DFT results

Within HSE06, a lithium-for-gallium substitution neighboring a tin-for-gallium substitution in beta-Ga2O3 in C2/m, #12 (charge 0, spin 1/2, on the Ga site with 6 O at a mean 2.00 Å and the Ga site with 6 O at a mean 2.00 Å, about C1 symmetry) is found to have a net spin on all the Ga atoms of -0.01 electrons, a net spin on all the Li atoms of 0.00 electrons, a net spin on all the O atoms of 1.01 electrons and a net spin on all the Sn atoms of 0.00 electrons.
An indium-for-gallium substitution neighboring a magnesium-for-gallium substitution in wurtzite GaN (charge 0, spin 1/2, about C1 symmetry) was studied in HSE06 (remark: may not be the lowest state of this charge; the cell is far too small for this state; sensitive to the k-mesh), where its net spin on all the Ga atoms equals -0.08 electrons, its net spin on all the In atoms equals 0.00 electrons, its net spin on all the Mg atoms equals 0.00 electrons and its net spin on all the N atoms equals 1.08 electrons.
Within r²SCAN on HSE06 geometries, a technetium-for-gallium substitution in InGaZnO4 in P2/m, #10 (Ga and Zn ordered in rows, charge 0, spin 2, about Cs symmetry) is found to have a net spin on all the Ga atoms of 0.04 electrons, a net spin on all the In atoms of 0.02 electrons, a net spin on all the O atoms of 0.73 electrons, a net spin on all the Tc atoms of 3.14 electrons and a net spin on all the Zn atoms of 0.07 electrons.